We ran PBE0-D3(BJ) on gaseous TiF3 and found that its d(Ti-F), centre to ligand is 1.770 Å, its partial charge on the central Ti from IAO population analysis is 1.55 e and its QTAIM charge on the central Ti is 2.05 e.